DFT results

* AuBaAs (P-6m2): SevenNet-0 (machine-learned potential) C<sub>44</sub> 14.98 GPa, Poisson's ratio (Hill) 0.337, longitudinal wave velocity of the polycrystalline aggregate 2.973 km s⁻¹, S-wave velocity of the polycrystalline material 1.475 km s⁻¹, elastic-constant Debye temperature T<sub>D</sub> 161.5 K
* zinc-blende AlP (F-43m), +2.4% shear strain between [110] and [001]: PBEsol bulk modulus 87 GPa; vs experiment: unstrained AlP (F-43m): bulk modulus 95 GPa
* ScInN<sub>2</sub> (P-4m2), -0.5% biaxial strain in the (001) plane: PBE volume 15.3 Å^3/atom
* NbTaW<sub>2</sub> (Cmm2): PET-OMat-S (machine-learned potential) (remark: without LO-TO splitting) top zone-centre optical mode 202 cm⁻¹
* rock salt LaS, -0.8% biaxial strain in the (001) plane: r2SCAN intrinsic resistivity at 300 K 17.2 μΩ cm; vs experiment: unstrained LaS (cubic, Fm-3m): resistivity 25 μΩ cm
* ZrRuN (P4/nmm): PBEsol density of states within about 0.2 eV of the Fermi energy 0.935 states/eV per atom, spin polarization ratio near the Fermi energy 9.01 %, largest atomic spin magnetic moment 0.324 μ_B, free-carrier plasma energy averaged over all directions 4.619 eV, intraband plasma frequency ω<sub>p</sub> (E ∥ ab) 5.476 eV, c-axis Drude plasma frequency 2.013 eV
* GaBPSb (P3m1): MACE-MPA-0 (machine-learned potential) lowest zone-centre optic mode frequency (negative when imaginary) 82.91 cm⁻¹
* Sc3AlN (Pm-3m): r2SCAN formation energy per atom -1.22 eV per atom
* HfNbC<sub>2</sub> (P4/mmm), 1 + 1 superlattice: rev-vdW-DF2 volume 11.8 Å^3/atom
* Hg<sub>2</sub>S (Pn-3m): PBEsol (remark: without LO-TO splitting) top zone-centre optical mode 174 cm⁻¹
* HfNb<sub>2</sub>N<sub>3</sub> (I4/mmm): PBEsol bulk modulus 302 GPa
* AuCd-type MoIr: PBEsol S-wave velocity of the polycrystalline material 3.433 km s⁻¹, elastic-constant Debye temperature T<sub>D</sub> 465.6 K